Calculations on C15H12FN3O (space group P21, #4) with r2SCAN+rVV10 yield a zz component of the O electric-field-gradient tensor in its principal axis system of -17.9 ×10²¹ V/m², an asymmetry parameter of the electric field gradient at O of 0.26, an abs(CQ) for O of 11.1 MHz, a highest ν_NQR(O) of 3.28 MHz, a zz component of the F electric-field-gradient tensor in its principal axis system of 27.2 ×10²¹ V/m² and an asymmetry parameter of the electric field gradient at F of 0.23.

With r2SCAN+rVV10, we obtain for GeAsSe (space group Pnna) a Ge 4s electron count per atom (filled states) of 1.3, a mean energy of the filled germanium 4s states measured from the valence band edge of -8.87 eV, a Ge 4p electron count per atom (filled states) of 2.4, an As 4s electron count per atom (filled states) of 1.7, a mean energy of the filled arsenic 4s states measured from the valence band edge of -9.92 eV and an As 4p electron count per atom (filled states) of 3.3.

With DFT (r2SCAN), we obtain for Y8Ru (space group P-62m, #189) a density of states at the Fermi level of 0.86 per eV per atom.

Calculations on TlIn(CO3)2 (space group C2/c, #15) with DFT (r2SCAN) yield a stiffness matrix element C11 of 103 GPa, a stiffness matrix element C12 of 79.7 GPa, a stiffness matrix element C13 of 29.3 GPa, a stiffness matrix element C22 of 142 GPa, a stiffness matrix element C23 of 22.1 GPa and a stiffness matrix element C33 of 69.4 GPa.

Calculations on Na4La3ScTe8 (space group R-3m, #166) with r2SCAN+rVV10 yield an average Bader volume of Na of 10.3 Å^3, an average Bader volume of La of 23.3 Å^3, an average Bader volume of Sc of 12.6 Å^3 and an average Bader volume of Te of 50.2 Å^3.

Calculations on MgNb2Pt9 (space group P4/mmm, #123) with DFT (r2SCAN) yield an interband ε2 at 3 eV of 31 and an interband ε2 at 5 eV of 7.8.

With r2SCAN+rVV10, we obtain for C5H4NI (space group Fdd2, #43) a hole effective mass along the c axis of 0.63 m_0, an effective mass of holes in the a direction of 6.9 m_0 and a hole eff. mass (b direction) of 9.3 m_0.

Calculations on Sr3CaTi4O12 (space group C2, #5) with DFT (r2SCAN) yield a me* of 0.87 m_0.

With DFT (r2SCAN), we obtain for NaAu2F7 (space group C2/c, #15) an electron effective mass along [010] of 5.9 m_0, an effective electron mass at 17° to the a* axis of 6.1 m_0 and a me* (17° from [001]) of 9.2 m_0.

Calculations on LiAu2Zn2 (space group C2/m, #12) with DFT (r2SCAN) yield a reflectivity at 450 nm of 69 %, a reflectivity at 550 nm of 68 %, a reflectivity at 633 nm of 75 % and a reflectivity at 650 nm of 76 %.

With hybrid DFT (HSE06), we obtain for Li3Ca2US6 (space group C2/m) a theoretical band gap of 2.97 eV.

With hybrid DFT (HSE06), we obtain for diamminecadmium chloride (space group C2/m, #12) a theoretical minimum direct band gap of 5.09 eV and a theoretical Eg (with SOC) of 5.07 eV.

With r2SCAN+rVV10, we obtain for TlZrPS5 (space group P-1, #2) an energy above the hull (EAH) of 0.0 meV per atom, an atomization energy per atom of 4.35 eV per atom, a volumetric mass density of 4.01 g/cm^3 and an energy of formation including the spin-orbit interaction of -0.921 eV per atom.

With r2SCAN + SOC, we obtain for BaGeF4 (space group P4/nmm, #129) a spin-orbit-induced spin splitting in the valence band of 0.00 meV, an α (VB spin splitting) of 0.00 eV Å, a CB spin splitting of 0.00 meV and a coefficient α of the linear-in-k spin splitting in the conduction band of 0.00 eV Å.

With DFT (r2SCAN), we obtain for Ti2RhIrAs2 (space group Pm, #6) a mh* (15° from c) of 0.76 m_0, a valence-band hole effective mass at an angle of 15° to the reciprocal axis a* of 0.80 m_0 and a hole eff. mass (b direction) of 0.83 m_0.

Calculations on Sc2HfSe4 (space group C2/m, #12) with DFT (r2SCAN) yield a Sc 3d electron count per atom (filled states) of 1.8, a Hf 5d electron count per atom (filled states) of 2.9, a Se 4p electron count per atom (filled states) of 4.7 and a band center ε_4p − EF of occupied Se states of -4.31 eV.